First-principles data

## reaction Al(Cp)* → Al* + (Cp)* on Al-terminated NiAl(100)
r2SCAN+rVV10//rev-vdW-DF2 results
remark: the same calculation in rev-vdW-DF2 missed its lab check; an adsorbate's ring lies on the surface, and has nearly left its metal; the barrier may be far too high, as the path may not begin at the reactant's lowest pose
energy barrier for the surface reaction from the adsorbed initial state: 0.60 eV

## elementary step BHOC(CF₃)(CHC(CF₃)(O))* → BOC(CF₃)(CHC(CF₃)(O))* + H* over the Rh(100) slab
rev-vdW-DF2 results
remark: this method missed its lab check
energy barrier for the surface reaction from the adsorbed initial state: 0.25 eV

## SiBr₃CH₃* dissociating to SiBr₃* + CH₃* on Si/Ti-terminated C54 TiSi₂(131) in the a < b < c axis convention
rev-vdW-DF2 results
remark: this method missed its lab check; only an estimate, as no saddle converged; further bonds break past the saddle
energy barrier for the surface reaction from the adsorbed initial state: 0.51 eV
saddle-point energy with respect to the gaseous reactant: -0.65 eV

## adsorbed P(CH₃)₃ splitting into adsorbed P(CH₃)₂ and CH₃ on θ-CuAl₂(101) (Al/Cu-terminated)
r2SCAN+rVV10//rev-vdW-DF2 results
remark: the same calculation in rev-vdW-DF2 missed its lab check
energy barrier for the surface reaction from the adsorbed initial state: 1.90 eV
saddle-point energy with respect to the gaseous reactant: 0.44 eV

## dissociation of adsorbed HN(CH₃)₂ into adsorbed N(CH₃)₂ and H on the Si/Ti-terminated Ti₅Si₃(0001) surface
optB88-vdW//rev-vdW-DF2 results
remark: the same calculation in rev-vdW-DF2 missed its lab check; the program warned about an electronic state
energy barrier for the surface reaction from the adsorbed initial state: 0.78 eV
saddle-point energy with respect to the gaseous reactant: -0.68 eV

## reaction N(CH₃)₂* → CH₃NCH₂* + H* on Al-terminated D023-ZrAl₃(110)
rev-vdW-DF2 results
remark: this method missed its lab check
energy barrier for the surface reaction from the adsorbed initial state: 1.55 eV

## surface reaction Si₂H₆* → SiH₃SiH₂* + H* over CoSi(100) (Co/Si termination) at an iPr-dad coverage of 0.6 per nm², 1.56 nm² cell, iPr-dad: 1,4-diisopropyl-1,4-diazabutadiene
r2SCAN+rVV10//rev-vdW-DF2 results
remark: the same calculation in rev-vdW-DF2 missed its lab check on clean surfaces' barriers; it may split as it lands; the slab's lower magnetic state isn't used
energy barrier for the surface reaction from the adsorbed initial state: 0.25 eV

## reaction TiF4* → TiF3* + F* on Al-terminated γ-TiAl(110) precovered with 8.8 H per nm², surface cell area 1.37 nm²
optB88-vdW//rev-vdW-DF2 results
remark: the same calculation in rev-vdW-DF2 missed its lab check on clean surfaces' barriers
energy barrier for the surface reaction from the adsorbed initial state: 1.19 eV
saddle-point energy with respect to the gaseous reactant: -1.69 eV
ΔEa,app (covered − clean), with gas-phase reference states: -0.11 eV